Simulation summary

r2SCAN on r2SCAN+rVV10 geometries predicts that a free-standing (100) slab of polar orthorhombic (Pca21) HfO2 with 6 cation layers (polarization axis c, 1×2 in-plane supercell, no surface passivation, 2 Hf replaced by Dy plus 1 O vacancy per 51 Å², substitution in the cation layer nearest the surface) (remark: the same calculation in r2SCAN+rVV10 missed its lab check; the doped film is only metastable; the doped film is only metastable with the dopants in the middle; includes a rearrangement of a face with the dopants in the middle) has a segregation energy from the film's middle (negative if favorable) of -0.571 eV per Dy.